Computed values

## C₁₀H₈ClN₃O₂Zn [P1̄, #2]
r2SCAN + SOC results
valence-band spin splitting: 0.00 meV
k-linear spin-splitting coefficient of the valence band: 0.00 eV Å
conduction-band spin splitting: 0.00 meV
spin-splitting coefficient αCB: 0.00 eV Å

## La₂Pd₅Si [I4mm, #107]
DFT (r2SCAN) results
mean Bader atomic volume of lanthanum: 21.3 Å^3
mean Bader atomic volume of palladium: 21.7 Å^3
mean Bader atomic volume of silicon: 15.0 Å^3

## Co₂RhIr [I4̄m2, #119]
DFT (r2SCAN) results
interband imaginary permittivity ε″ at 3 eV: 19
interband imaginary permittivity ε″ at 5 eV: 6.5

## Mg₂Ni₂In₃ [C2/m, #12]
DFT (r2SCAN) results
interband imaginary permittivity ε″ at 0.5 eV: 49
interband imaginary permittivity ε″ at 0.75 eV: 36
interband imaginary permittivity ε″ at 1 eV: 30
interband imaginary permittivity ε″ at 1.25 eV: 28
interband imaginary permittivity ε″ at 1.5 eV: 25
interband imaginary permittivity ε″ at 2 eV: 21

## CaIr₃Si₇ [R3̄c, #167]
DFT (r2SCAN) results
cell volume per atom: 15 Å³/atom

## Rh₂In₂Sn [P4/mbm, #127]
DFT (r2SCAN) results
interband imaginary permittivity ε″ at 3 eV: 11
interband imaginary permittivity ε″ at 5 eV: 12

## C₂₂H₁₈CuEr₂N₂O₁₈ [P1̄, #2]
r2SCAN+rVV10 results
magnitude of the Cu quadrupole coupling constant: 46.3 MHz
frequency of the uppermost Cu NQR line: 24.1 MHz

## Ba₄Sr₅Ca₃ [P1̄, #2]
DFT (r2SCAN) results
plasma frequency ωp: 0.78 eV
rms Fermi velocity ⟨v_F²⟩^(1/2): 1.76 ×10⁵ m/s
figure of merit ρ0λ: 165 ×10⁻¹⁶ Ω m²
minimum unscreened plasma frequency: 0.70 eV
ωp,max: 0.85 eV
best-axis ρλ: 146 ×10⁻¹⁶ Ω m²

## Sr₂GaUO₆ [P2₁/c, #14]
r2SCAN+U results
conduction-band effective mass: 2.40 m_0

## LaPdSn₂ [P2₁/m, #11]
DFT (r2SCAN) results
enthalpy of formation: -0.9 eV atom⁻¹

## ScHfCu₂ [P4/mmm, #123]
DFT (r2SCAN) results
rigidity modulus: 45.0 GPa
tensile modulus: 119 GPa
Poisson coefficient: 0.32
density ρ: 8.60 g/cm^3
hydrostatic bulk modulus: 110 GPa
AU: 0.29

## CoP₄O₁₁ [P1̄, #2]
r2SCAN+U results
per-atom electron population of the occupied Co(3d) states: 7.1
occupied Co 3d band center relative to the valence band maximum: -2.09 eV
per-atom electron population of the occupied P(3p) states: 1.0
occupied P 3p band center relative to the valence band maximum: -6.97 eV
per-atom electron population of the occupied O(2p) states: 4.8
occupied O 2p band center relative to the valence band maximum: -4.32 eV

## K₂NaInF₆ [Fm3̄m, #225]
DFT (r2SCAN) results
per-atom electron population of the occupied K(3p) states: 6.0
occupied K 3p band center relative to the valence band maximum: -9.69 eV
per-atom electron population of the occupied In(5s) states: 0.4
occupied In 5s band center relative to the valence band maximum: -3.52 eV
per-atom electron population of the occupied In(5p) states: 0.5
occupied In 5p band center relative to the valence band maximum: -1.93 eV

## La₈CuIn₂ [C2/m, #12]
DFT (r2SCAN) results
free-carrier plasma energy without interband screening: 2.05 eV
smallest eigenvalue of the unscreened plasma frequency tensor: 1.80 eV
first (lowest) plasmon energy: 11.28 eV
plasmonic figure of merit −ε′/ε″ at 633 nm: 0.34
total solar absorptance of an opaque surface: 36 %
luminous transmittance of a 10 nm thick film: 20 %

## ZrPt₂Zn₂ [P2₁/m, #11]
DFT (r2SCAN) results
single-crystal elastic constant C44: 48.4 GPa
single-crystal elastic constant C55: 44.8 GPa
single-crystal elastic constant C66: 25.5 GPa
single-crystal elastic constant C15: -17.8 GPa
single-crystal elastic constant C25: 4.4 GPa
single-crystal elastic constant C35: 2.9 GPa

## PuAm₂O₆ [P3̄m1, #164]
DFT (r2SCAN) results
cell volume per atom: 13 Å³/atom